Calculated properties

Crystal, Space group, Case, Theory, Result
LaAlWO6, P312, temperature: 300, "Boltzmann equation in PET-MAD, on a structure that the potential relaxed and DFT didn't", share of the lattice thermal conductivity that is tunnelling between modes at 300 K by the Boltzmann equation in a learned potential 10.76 %; share of the heat-carrying phonons' scattering that is by four-phonon collisions at 300 K by the Boltzmann equation in a learned potential 4.4 %; free path beyond which half of the heat is carried at 300 K by the Boltzmann equation in a learned potential 8.0 nm; lattice thermal conductivity along a at 300 K by the Boltzmann equation in a learned potential 3.06 W/(m K); lattice thermal conductivity along b at 300 K by the Boltzmann equation in a learned potential 3.06 W/(m K); lattice thermal conductivity along c at 300 K by the Boltzmann equation in a learned potential 3.24 W/(m K)
La2Si3O9, "P6_3/m, hexagonal", -, r²SCAN0, calculated band gap 7.19 eV
(110)-oriented YIn11N12 surface, "Cmc2_1, orthorhombic", -, r²SCAN+rVV10, surface energy 1.64 J/m2
Ba8PtHf7O24, "C2/m, monoclinic", no spin, r²SCAN+rVV10, volume 14.7 Å³/atom